{"formula": "interstitial metal atom, Sr, in a-SiN:H with hydrogen concentration of 20 at.%", "case": "q = 0, mean over supercells", "xc": "HSE06 on r²SCAN geometries", "remark": "not checked against measurements; the glass is a bond-switching model; a lower path may be missing; the guest binds to a flaw of the glass in some cells", "barrier to migrate 10 Å from its lowest site [eV]": 3.57}
{"formula": "an extra Pb atom in amorphous SiO2", "case": "charge +1, mean over cells", "xc": "DFT-r2SCAN", "remark": "this method missed its lab check; a learned potential made the glass", "barrier to migrate 10 Å from its lowest site [eV]": 0.92}
{"formula": "interstitial Ru in amorphous HfSiO4", "case": "q = +2, mean over supercells", "xc": "HSE06 on r²SCAN geometries", "remark": "not checked against measurements; a learned potential made the glass", "barrier to migrate 10 Å from its lowest site [eV]": 2.09}
{"formula": "interstitial Zn in amorphous Al3O3N", "case": "q = +2, mean over supercells", "xc": "PBEsol on r²SCAN geometries", "remark": "not checked against measurements; a learned potential made the glass; a lower path may be missing", "barrier to migrate 10 Å from its lowest site [eV]": 2.60}
{"formula": "added magnesium atom in amorphous SiO2 of low density", "case": "q = +2, mean over supercells", "xc": "HSE06 on r²SCAN geometries", "remark": "not checked against measurements; the glass is a bond-switching model", "barrier to migrate 10 Å from its lowest site [eV]": 1.17}
{"formula": "interstitial Mo in amorphous HfSiO4", "case": "q = +2, mean over supercells", "xc": "DD-PBE0 on r²SCAN geometries", "remark": "not checked against measurements; a learned potential made the glass", "barrier to migrate 10 Å from its lowest site [eV]": 2.54}
{"formula": "interstitial Cu in amorphous As2Se3", "case": "q = 0, mean over supercells", "xc": "HSE06 on r²SCAN geometries", "remark": "not checked against measurements; a learned potential made the glass; charge or spin leaves the guest in some cells; the guest binds to a flaw of the glass in some cells", "barrier to migrate 10 Å from its lowest site [eV]": 0.73}
{"formula": "an extra Al atom in organosilicate glass (SiCOH) with CH2 as a quarter of its bridges", "case": "charge +1, mean over cells", "xc": "r²SCAN+rVV10 on r²SCAN geometries", "remark": "not checked against measurements; the glass is a bond-switching model; an electronic state is unsure", "barrier to migrate 10 Å from its lowest site [eV]": 3.33}
{"formula": "interstitial Y solute atom in organically modified silicate glass (SiCOH) with two methyl groups to every three Si", "case": "q = +1, mean over supercells", "xc": "r²SCAN+rVV10 on r²SCAN geometries", "remark": "not checked against measurements; the glass is a bond-switching model; charge or spin leaves the guest in some cells; a lower path may be missing; an electronic state is unsure; a saddle is unconfirmed", "barrier to migrate 10 Å from its lowest site [eV]": 4.44}
{"formula": "an extra Ru atom in amorphous ZrO2", "case": "charge +2, mean over cells", "xc": "DFT-r2SCAN", "remark": "not checked against measurements; a learned potential made the glass; an electronic state is unsure; a lower path may be missing", "barrier to migrate 10 Å from its lowest site [eV]": 3.75}
{"formula": "interstitial Ni in amorphous Al2O3", "case": "q = +1, mean over supercells", "xc": "DFT-r2SCAN", "remark": "not checked against measurements; a learned potential made the glass; a lower path may be missing", "barrier to migrate 10 Å from its lowest site [eV]": 2.29}
{"formula": "interstitial Cu in amorphous ZnSnO3", "case": "q = +2, mean over supercells", "xc": "PBEsol on r²SCAN geometries", "remark": "not checked against measurements; a learned potential made the glass", "barrier to migrate 10 Å from its lowest site [eV]": 1.61}
{"formula": "interstitial Al in amorphous Ga2O3", "case": "q = +1, mean over supercells", "xc": "PBEsol on r²SCAN geometries", "remark": "not checked against measurements; a learned potential made the glass; charge or spin leaves the guest in some cells; a lower path may be missing", "barrier to migrate 10 Å from its lowest site [eV]": 3.16}
{"formula": "an extra Ga atom in organosilicate glass (SiCOH) with one methyl group to three Si", "case": "charge +1, mean over cells", "xc": "DFT-r2SCAN", "remark": "not checked against measurements; the glass is a bond-switching model", "barrier to migrate 10 Å from its lowest site [eV]": 0.51}